Calculations on Co$_5$MnTl$_6$ in Cmmm (-1% isotropic strain within the (001) plane) with MACE-MPA-0 (machine-learned potential) yield an average volume per atom of 17 Å^3/atom.
Calculations on Ag$_2$Co$_3$Ti$_2$ in R3m with r2SCAN (remark: doubtful: two programs disagree under PBEsol) yield a magnetic moment per atom of 0.7 Bohr magnetons per atom.
With Stillinger-Weber (force field), we obtain for CdHgSSe in P3m1 a minimum optical phonon frequency ω$_{min}$ at the Γ point (imaginary modes negative) of 64.78 1/cm.
With HSE12, we obtain for Ca$_3$O$_{12}$SrTi$_4$ in Amm2 a computed minimum direct energy gap of 4.110 eV.
With PBEsol, we obtain for CRu$_6$Zr$_2$ in Fm-3m (remark: doubtful: two programs disagree under PBEsol) a refractive index at a wavelength of 589 nm of 3.690 and an imaginary part of the refractive index at 589 nm of 2.540.
Calculations on Sc2Hf3Fe in P63/mmc with HSE06 yield a near-Fermi-level density of states (DOS, window half-width ≈ 0.4 eV) of 1.031 states/eV per atom.
With LAK, we obtain for AlGa$_3$In$_2$Zn$_2$ in Immm (remark: doubtful: it includes the strain energy of another functional's geometry) an E$_{form}$ of 0.2 eV per atom.
Calculations on Au$_2$CuIn$_2$ in C2/m with r2SCAN (remark: doubtful: it relaxed to a cell whose proportions differ from the given one's by over 8%) yield a near-Fermi-level density of states (DOS, window half-width ≈ 0.2 eV) of 0.299 states/eV per atom.
With SevenNet-0 (machine-learned potential), we obtain for BaYO6I in P312 a bulk modulus B of 70 GPa.
Calculations on Fe3GaCd2 in P4/mmm with r2SCAN (remark: without LO-TO splitting) yield a highest phonon wavenumber at q = 0 (without LO–TO splitting) of 244 1/cm.
With SevenNet-l3i5 (machine-learned potential), we obtain for OY$_2$ in P-3m1 an average volume per atom of 20 Å^3/atom.
With PBEsol, we obtain for B$_6$P in R-3m (remark: without LO-TO splitting) a highest phonon wavenumber at q = 0 (without LO–TO splitting) of 1057 1/cm.
With HSE06, we obtain for Ga$_4$Pd$_2$Sc in R-3m (-2% uniaxial strain parallel to [11-20]) a computed VBM–CBM gap of 0.0 eV.
With RPA@PBEsol, we obtain for IrMn$_2$N in P-6m2 (remark: doubtful: it includes the strain energy of another functional's geometry) an E$_{form}$ of -0.2 eV per atom.
With PET-OMat-S (machine-learned potential), we obtain for Cu$_3$Mg$_3$P$_4$ in P-43m an average volume per atom of 18 Å^3/atom.
With PBEsol+SOC, we obtain for Ba$_2$RuS$_6$Sr in R-3 a near-Fermi-level density of states (DOS, window half-width ≈ 0.2 eV) of 0.970 states/eV per atom, a maximum site-projected spin moment of 1.191 μ_B and a max. abs. orbital moment on a single atom of 0.009 μ_B.
Calculations on CMn2 in C2/m (spins up-up-down-down) with AM05 (remark: doubtful: it includes the strain energy of another functional's geometry) yield an energy difference ΔE with respect to the FM-initialised solution of 19.74 meV per Mn atom.
With LDA, we obtain for Cu2Cd2PSb in R3m a near-Fermi-level density of states (DOS, window half-width ≈ 0.2 eV) of 0.269 states/eV per atom.
Calculations on LaMg$_4$Sr$_3$ in P4/mmm (at the lattice parameters of Ba$_3$Mg$_4$La) with rMS-RPBEl yield a computed VBM–CBM gap of 0.0 eV.
With PBEsol, we obtain for AlIn$_3$Sb$_4$ in P2/m (under +2.4% shear between [100] and [010]) an avg. NN distance r$_{NN}$ of 2.907 angstrom, a shortest Al–neighbor distance in the first coordination shell of 2.850 angstrom and a longest Al bond length in the first coordination shell of 2.885 angstrom.
With LDA, we obtain for CsPb2F5 in I4/mmm a computed VBM–CBM gap of 3.5 eV.
With HSE06+D3, we obtain for HI$_2$Lu in P6$_3$/mmc (+0.8% uniaxial strain parallel to [11-20]) a computed minimum direct energy gap of 4.077 eV and an energy difference ΔE with respect to the unstrained lattice of 0.387 meV atom⁻¹.
With PBEsol, we obtain for S$_4$Sc in P4/mcc a bulk modulus B of 53 GPa.
With PBEsol, we obtain for C$_5$Cr$_2$Ta$_2$Ti in R3m (remark: doubtful) a near-Fermi-level density of states (DOS, window half-width ≈ 0.2 eV) of 0.644 states/eV per atom.